First-principles data

1. chalcopyrite AgInS2 (space group I-42d), temperature: 600, bands: hse06, carriers: holes, doping: 19: AMSET without the carriers' screening of phonons (r²SCAN's bands fitted to HSE06's, with spin-orbit coupling) μh (AMSET, 600 K) 10 cm²/Vs, hole mobility μh at 600 K along the second-highest-mobility axis (AMSET) 9 cm²/Vs, polar optical phonon (POP) fraction of intrinsic hole scattering at 600 K 87 %, inverse hole lifetime due to polar phonons in the impurity-free crystal at 600 K 155.0 per ps, μp from AMSET at 600 K and 10¹⁹ holes/cm³ 8 cm²/Vs, AMSET-predicted p-type electrical conductivity at a carrier density of 10¹⁹ cm⁻³ and T = 600 K 13 S/cm
2. BeAlSiO3N (space group P63/m): HSE06 calculated energy band gap 6.47 eV
3. Pt2GaSbS2 (space group P21): HSE06 volume per atom 18.1 Å³/atom
4. ordered GaSb0.5As0.5 (space group Pmn2_1): G0W0 with spin-orbit coupling calculated energy band gap 0.43 eV [experiment: GaSb0.5As0.5 (alloy, F-43m): band gap 0.81 eV]